Simulation summary

With DFT (r2SCAN), we obtain for a P–vacancy defect pair (P(Se)–V(Se)) in 2H-tungsten diselenide (2H polytype, at the measured lattice, charge -1, C1 symmetry) a ⟨d(P–W)⟩ over 3 W neighbors of the defect P of 2.431 Å and a net spin magnetic moment of 0 Bohr magnetons.